Computed values

crystal; space group; system; theory; remark; axial ⁹¹Zr hyperfine coupling b (A∥ = a + 2b) [MHz]
m-ZrO₂; -; V_O–Al_Zr pair, charge 0, spin 1/2, on the O site with 3 Zr at a mean 2.09 Å, about C1 symmetry, nucleus: Zr with 6 O at 2.04 to 2.26 Å, with the most spin; PBEsol on HSE06 geometries; "hardly checked against measurements for such a metal; the orbital term is left out, and may be large; the isotropic part lacks core polarization"; -14.6
ordered Hf₀.₅Zr₀.₅O₂; #7; Hᵢ–Ti_Hf pair, polar orthorhombic phase, Hf and Zr in alternate (001) planes, charge -2, spin 1/2, about C1 symmetry, nucleus: Zr with 7 O at 2.05 to 2.25 Å, 3.42 Å from the atom with the most spin; HSE06; "hardly checked against measurements for such a metal; the isotropic part lacks core polarization"; 0.19